First-principles data

RPBE on PBEsol geometries predicts that cobalt on the titanium site at the prism-plane a-type edge dislocation in hexagonal Ti (space group P6<sub>3</sub>/mmc, No. 194) (b = 1/3⟨11-20⟩, ξ ∥ [0001], gliding on (1-100), periodic images of the defect 9.2 Å apart along the line) (remark: the same calculation in r2SCAN missed its lab check in other metals) has a dislocation binding energy E<sub>b</sub> (E<sub>b</sub> > 0 means attraction) of 1.10 eV. HSE06 gives Cu at the Ga position in hexagonal GaN (ground-state configuration in each charge state) (remark: a doubtful electronic state; not checked against measurements) an ε(0/-1) − E<sub>VBM</sub> at ΔV/V = -1.5% (hydrostatic) of 1.057 eV, an ε(0/-1) − E<sub>VBM</sub> at ΔV/V = +1.5% (hydrostatic) of 1.005 eV, a CTL (0/-1) referenced to the valence band edge, +2% in-plane biaxial strain on (001) of 0.885 eV, an ε(0/-1) − E<sub>VBM</sub> for the lowest-energy orientation under [100] uniaxial stress at -1% strain of 1.026 eV and an ε(0/-1) − E<sub>VBM</sub> for the lowest-energy orientation under [100] uniaxial stress at +1% strain of 1.028 eV. HSE06-D3(BJ)//r2SCAN+rVV10 gives the etch step F2(g) → F (on a further Si and a further Si) + F (on the site's own Si), with the surface's Si-Si parted (the first reaction of F2 near the Si-Si dimer bond of (*Si)2(*SiF)SiF; biaxially strained by +2%) on fluorine-passivated Si(100)-2×1 surface with one fluorine atom on each dimer atom (cell area 1.23 nm²) (remark: not checked against measurements) an adsorption energy of the pre-reaction complex (negative if exothermic) of -0.05 eV and a reaction energy from separated reactants to product of -6.44 eV. r2SCAN + Landauer transport gives Zn substituting for Ru at the Σ3 (112)[1-10] symmetric tilt grain boundary in CsCl-type RuAl (solute coverage of 2.29 nm⁻²) (remark: this method missed its lab check on pure metals' clean boundaries; may not be converged) an additional specific resistance due to the solute of 0.41 fΩ m², a resistance-area product of 1.07 fΩ m², a R̄ of 59.3 % and a Landauer–Büttiker conductance per unit area of 0.5566 ×10¹⁵ S/m². harmonic transition-state theory on r2SCAN+rVV10//rev-vdW-DF2 predicts that the step in which adsorbed CH<sub>2</sub>CN and adsorbed O react to give adsorbed CHCN and adsorbed OH on Cu(111) (remark: the same calculation in rev-vdW-DF2 missed its lab check on barriers) has a log10(k<sub>f</sub>/s⁻¹) at 200 °C, per site at unit coverages of 6.0, a log10(k<sub>f</sub>/s⁻¹) at 300 °C, per site at unit coverages of 7.2, a log10(k<sub>f</sub>/s⁻¹) at 400 °C, per site at unit coverages of 8.0 and a log10 k<sub>b</sub> (s⁻¹ per site, unit coverages) at 300 °C of 5.5. one-shot HSE06 on r2SCAN+rVV10 orbitals and geometries predicts that a free-standing (11-20) film of 6 cation layers cut from α (corundum, R-3c) Al2O3 (indexed on a 4.8 × 4.8 × 13.0 Å cell, with 2 HCl taken up on each face per 36 Å² cell) (remark: not checked against measurements) has a γ<sub>surf</sub> (mean of both faces, relative to the crystal and free HCl at 0 K) of 0.63 J/m^2, a formation energy from bulk corundum (α, R-3c) and free HCl molecules at 0 K of 116.1 meV per cation and a ΔE per adsorbed HCl with respect to the clean film (negative when adsorption is favored) of -1.663 eV. HSE06 gives substitutional F at the O site in amorphous InGaZnO<sub>4</sub> quenched at 270 K/ps (O site, original bond lengths Ga–O 1.88 Å, In–O 2.18 Å, Ga–O 2.22 Å, In–O 2.30 Å, E<sub>F</sub> at the CBM, referenced to ½F<sub>2</sub> and ½O<sub>2</sub>) (remark: a learned potential made the glass; not checked against measurements; one site in one model; may include the glass's own relaxation) an energy required to form the defect in charge state +1 of -0.49 eV. rev-vdW-DF2 gives the dissociation of adsorbed CH<sub>3</sub>C(CH<sub>2</sub>)CHC(CH<sub>3</sub>)CH<sub>2</sub>O into adsorbed CH<sub>3</sub>C(CH)CHC(CH<sub>3</sub>)CH<sub>2</sub>O and H on Ru(10-11) (remark: not checked against measurements) a surface reaction energy ΔE, each adsorbate in its own cell of -0.54 eV. r2SCAN predicts that hexagonal N1 Sn3 Zr5 (space group P6<sub>3</sub>/mcm, No. 193) has a cell length a of 8.450 Å and a lattice parameter c of 5.783 Å. PBEsol ΔSCF on HSE06 geometries gives an O atom (bonded to 2 Al at 1.75 to 2.05 Å and 1 Zr at 2.00 Å; 2.5 Å from the defect's centre; 0.5 Å into the amorphous Al2O3 from the interface) at an O vacancy (charge 0; 0.6 Å into the amorphous ZrO2 from the interface) in a stack of a-ZrO<sub>2</sub>/a-Al<sub>2</sub>O<sub>3</sub> stack (remark: atoms' shifts narrowly missed their lab check; one small model of the interface; includes this model's interface dipole) an O 1s BE shift (reference: mean peak position inside the amorphous ZrO<sub>2</sub>, defect absent) of 0.85 eV, an initial-state contribution to the O 1s core-level shift relative to the mean line position inside defect-free amorphous ZrO<sub>2</sub> of 0.44 eV and a total minus initial-state O 1s BE shift, both measured from the mean line inside the amorphous ZrO<sub>2</sub> with the defect absent of 0.41 eV. transition-state theory on r2SCAN+rVV10 gives MoCl5 adsorbed on a full inhibitor layer of butyl(dimethylamino)dimethylsilane (bound by SiMe2(nBu)(NMe2) + H* → SiC6H15* + C2H7N; 2.1 per nm²) on a-SiO<sub>2</sub> (4.1 OH/nm²) (surface cell area 1.45 nm²) (remark: not checked against measurements; one patch of a glass that a learned potential made; the slab has a lower form; with estimated vibrations) an Arrhenius E<sub>des</sub> for intact molecular desorption at 400 °C of 0.53 eV, a log10(ν<sub>des</sub> / s⁻¹) for desorption of the intact molecule at 400 °C of 16.5, a lg(k<sub>des</sub>/s⁻¹), molecular desorption, T = 250 °C of 11.4 and a lg(k<sub>des</sub>/s⁻¹), molecular desorption, T = 400 °C of 12.6. LAK + defect scattering theory predicts that Mg at the Al position in tetragonal Al3 Zr1 (space group I4/mmm, No. 139) (Al on 4e sites, Al3Zr prototype (D0_23)) (remark: not checked against measurements) has an orientationally averaged specific residual resistivity (dilute limit) of 3.09 μΩ cm per at.%. ωB97M-V//r2SCAN+rVV10 gives the reaction O-H* + Zr(NMe2)4 → O-Zr(NMe2)3* + HNMe2 (Zr(NMe2)4 = tetrakis(dimethylamido)zirconium) at a full inhibitor layer of (dimethylamino)trimethylsilane (bound by SiMe3(NMe2) + H* → SiC3H9* + C2H7N; 3.0 per nm²) on hydroxylated (-111) surface of monoclinic ZrO<sub>2</sub>, with 4.5 bridging OH groups per nm² (surface cell area 1.33 nm²) (remark: not checked against measurements) a reaction energy from the separated reactants to the adsorbed products of 2.41 eV and a ΔE, separated reactants → separated products of 1.18 eV. harmonic transition-state theory on r2SCAN+rVV10//rev-vdW-DF2 gives the reaction N2* → 2 N* on Si-terminated CoSi2(111) precovered with 16.1 Si per nm² (supercell area of 1.12 nm²) (remark: the same calculation in rev-vdW-DF2 missed its lab check on clean surfaces' barriers; the surface itself rearranges) a 200 °C forward rate constant, log10(k/s⁻¹) of -8.6, a 300 °C forward rate constant, log10(k/s⁻¹) of -5.5, a 400 °C forward rate constant, log10(k/s⁻¹) of -3.4 and a log10 γ at 300 °C, γ = reaction probability per gas-surface collision of -18.0. ωB97M-V/SMD//B3LYP-D4 gives aqueous-phase scission of the indium–phosphorus bond in In(OH)<sub>2</sub>(H<sub>2</sub>O)-PH<sub>2</sub> (a molecular model for InP) by HCl (1 M pre-complexed etchant, +3 explicit H2O, new metal-ligand bond forms first) (remark: this method missed its lab check; includes the metal's uptake of water; the metal may hold too few waters) a product-complex free energy at 25 °C, referenced to the free reactants of -45.4 kJ mol⁻¹. ωB97M-V/SMD//B3LYP-D4 predicts that the aqueous cleavage of the Ti-N bond of Ti(OOH)(OH)2-NHTi(OH)3 (a cluster model of titanium nitride in peroxide) by HF (3 additional explicit waters, etchant concentration 1 mol/L, via initial coordination of the entering group to the metal) (remark: this method missed its lab check; the metal has fewer neighbors than in many solids, so may react far more easily than its film; the metal may hold too few waters; ωB97M-V's barriers on metals are below measured ones; forms with a further bridge, which can be much lower, were left out) has a gas-phase electronic contribution to ΔG‡ at 25 °C of 53.6 kJ mol⁻¹, an implicit solvation contribution to the free energy barrier at 25 °C of -14.2 kJ mol⁻¹, a zero-point vibrational energy (ZPVE) contribution to the Gibbs energy of activation at 25 °C of -6.6 kJ mol⁻¹, a thermal enthalpy part of the Gibbs energy barrier at 25 °C of -0.1 kJ mol⁻¹ and an entropic contribution (−TΔS‡) to the Gibbs free energy of activation at 25 °C of 0.6 kJ mol⁻¹.